| compound | space group | case | theory | remark | result |
|---|---|---|---|---|---|
| uncovered (111) face of iridium | - | band of the skeletal bend at C bonded to three C and Pt (mixed with the skeletal bend at Ir bonded to C and 9 Ir; skeletal bend at CH bonded to two C, Ir and Pt; the highest in wavenumber of 3 such; one mode per cell) at the reacting site after the step Pt(MeCp)Me3 → C9H15Pt* + H* (Pt(MeCp)Me3 dissociates at a C-H bond of the ring's methyl), slab model with a cell area of 1.0 nm² | r²SCAN+rVV10 | such values missed their lab check in r2SCAN+rVV10; the product may have lower forms | vibrational frequency in the harmonic approximation 644 cm-1; harmonic wavenumber ν̃ of the deuterated analogue (D instead of H) 603 cm-1 |
| missing oxygen atom with 2 added fluorine atoms near the interface of o-Hf$_{0.5}$Zr$_{0.5}$O$_2$(100) on a-Al$_2$O$_3$ | - | 0.7 Å deep in a-Al$_2$O$_3$, measured from interface 1 | TASK | one site in one model; a metastable level in HSE06; the glass itself may hold the carrier; the same calculation in HSE06 missed its lab check | E(+1/0) − E$_v$, orthorhombic Hf$_{0.5}$Zr$_{0.5}$O$_2$ 0.52 eV |
| amorphous In-Ga-Zn-O (In:Ga:Zn = 5:1:6) | - | O atom (bonded to 1 In and 3 Zn; 2.66 Å from the defect) at an O vacancy holding two H (charge +2; as one H on metal and a hydroxyl; the missing O was bonded to 1 In and 2 Zn; nearest metals Zn at 1.9 Å, Zn at 2.0 Å, In at 2.2 Å, Zn at 2.7 Å and Zn at 3.1 Å) | HSE06 on r²SCAN geometries | such values missed their lab check; a learned potential made the glass | ¹⁷O quadrupole coupling constant (C_Q) -2.12 MHz |
| β-Si$_3$N$_4$(0001) with surface densities of 6.0 nm⁻² for NH$_2$ and 6.0 nm⁻² for NH | - | band of the scissor of NH2 bonded to Si (4 modes per cell) at the reacting site after the step N-H* + HfI4 → N-HfI3* + HI, slab model with a cell area of 1.5 nm² | PBEsol | such values missed their lab check in r2SCAN+rVV10; the product may have lower forms | intensity-weighted mean harmonic frequency 1484 cm-1 |
| ($\bar{1}$11) HfF$_4$ | - | reaction Hf(Me2amd)* + 3 F* → Hf vacancy + HfF3(Me2amd)(g) (Me2amd = N,N'-dimethylacetamidinate) at a top Hf atom (originally bonded to 6 F), in-plane supercell area: 1.78 nm2 | rev-vdW-DF2//r²SCAN+rVV10 | not checked against measurements | E$_{des}$(etch product) 3.04 eV |
| gaseous GeCl2I2 | - | name: dichlorodiiodogermane | G0W0@ωB97X-D3(BJ)//ωB97X-D3(BJ) | - | electron binding energy of occupied level 1, numbered downward from the highest with degenerate levels taken together 10.2 eV; electron binding energy of occupied level 2, numbered downward from the highest with degenerate levels taken together 10.4 eV; electron binding energy of occupied level 3, numbered downward from the highest with degenerate levels taken together 10.7 eV; electron binding energy of occupied level 4, numbered downward from the highest with degenerate levels taken together 11.4 eV; electron binding energy of occupied level 5, numbered downward from the highest with degenerate levels taken together 12.1 eV; electron binding energy of occupied level 6, numbered downward from the highest with degenerate levels taken together 12.4 eV |
| AlGa$_3$P$_4$ | P$\bar{4}$3m | substitutional Na impurity at the Ga site (NaGa), atomically ordered alloy | HSE06 | - | 300 K emission peak width (FWHM) for capture of a CBM electron by the -1 charge state 0.31 eV |
| corundum (Al$_2$O$_3$) | - | substitutional La impurity at the Al site neighboring a substitutional C impurity at the O site (LaAl–CO), charge -1, spin 1/2, about C1 symmetry, nucleus: Al with 5 O at 1.89 to 2.04 Å and 1 C at 1.96 Å, 1.96 Å from the atom with the most spin | PBEsol on HSE06 geometries | - | ²⁷Al nuclear quadrupole coupling constant (NQCC) -13.2 MHz; N↑ − N↓ in the atom's Voronoi cell 0.006 electrons |
| Si(100)-(2×1), with one F on each dimer atom | - | one impact of a neutral 25 eV Ne atom, incident along the normal, on a line that passes 1.31 Å from Si 2.5 Å below the top and 0.63 Å from Si 3.9 Å below the top, slab at 0 K, depths below the host's highest atom, negative above it | r²SCAN molecular dynamics | one trajectory, not a mean | increase in potential energy at t = 0.8 fs 0.01 eV; increase in potential energy at t = 5 fs 0.07 eV; increase in potential energy at t = 9.3 fs 0.27 eV; increase in potential energy at t = 13.5 fs 0.42 eV; increase in potential energy at t = 17.7 fs 0.34 eV; increase in potential energy at t = 22 fs 0.53 eV |
| aminated monoclinic HfO2(001), with 3.8 bridging NH2 and 3.8 bridging OH per nm² | - | recoil ejection of Hf from the surface, kick along the outward normal to the Hf atom, which has 5 Hf-O and 1 Hf-N bonds to the surface and lies 2.15 Å below the highest atom, 1.06 nm² cell at 0 K | r²SCAN molecular dynamics | not checked against measurements; may be off, as the trajectory didn't conserve energy well; it passes close to another atom | threshold recoil energy at which the Hf leaves as HfO(NH$_2$)(OH) 12.0 eV |
| GaN | - | substitutional Ge impurity at the Ga site neighboring a substitutional Cd impurity at the Ga site (GeGa–CdGa), charge 0, atom: N with 1 Ge at 1.83 Å, 2 Ga at 1.93 to 1.94 Å and 1 Cd at 2.22 Å, 1.8 Å from the defect | r²SCAN ΔSCF | such values missed their lab check | ΔE$_B$(N 1s) relative to the perfect crystal -0.01 eV; N 1s initial-state CLS vs. defect-free bulk 0.01 eV; final-state term of the N 1s CLS (referenced to the defect-free bulk) -0.02 eV |
| interstitial H in amorphous In-Sc oxide (In:Sc = 5:1) | - | charge -1, with H bonded to In at 1.88 Å, In at 1.96 Å, and 2.45 Å from the nearest O | r2SCAN | a learned potential made the glass; this method's wavenumbers just missed their lab check | top harmonic frequency among the H vibrations 1507 cm-1; q$_{Bader}$(H) -0.46 e |
| bixbyite In$_2$O$_3$ | - | interstitial F atom (F$_{i}$) | HSE06 | the guest may have taken a host atom's site | r$_{min}$(F–In), charge state q = +1 2.23 Å |
| reaction of Ru(NH$_2$)Cl$_3$ with NH$_3$ to form Ru(NH$_2$)$_2$Cl$_2$ and HCl in the gas phase | - | - | ωB97M-V//ωB97X-D3(BJ) | - | κ$_{Eck}$ at 100 °C for the highest-lying TS 1; κ$_{Eck}$ at 200 °C for the highest-lying TS 1; κ$_{Eck}$ at 300 °C for the highest-lying TS 1; κ$_{Eck}$ at 400 °C for the highest-lying TS 1 |
| gas-phase protolysis WH(NH2)Cp2 + NH3 → W(NH2)2Cp2 + H2 | - | - | PW6B95-D3(BJ)//ωB97X-D3(BJ) | the same calculation in ωB97M-V missed its lab check on activation energies | enthalpic barrier at 298 K from infinitely separated reactants along the singlet reaction path 184.9 kJ/mol |
| Nb$_2$O$_5$ with an amorphous structure | - | reaction Nb-O + HCl → Nb-Cl + H-O of one molecule with one Nb-O bond, local environment of one typical 1.94 Å bond before the molecule approaches: 7 O around the attacked Nb, 2 Nb around the departing O, with a 166° bond angle at the latter | r²SCAN+rVV10 | a learned potential made the glass | attacked-Nb Bader charge 2.83 e; partial charge (Bader) on the leaving O -1.12 e |